| compound | symmetry | case | method | calculated band gap [eV] |
|---|---|---|---|---|
| NaBa2PtO6 | P4/mmm | - | r2SCAN | 0.00 |
| Pb4BiSbBr2 | P2/m | - | vdW-DF2 | 0.00 |
| Nb2SSeTe2 | P3m1 | - | N12-SX | 0.00 |
| Ag4Cd2SnGeS8 | Pm | at 1.5 GPa | HSE06 | 1.65 |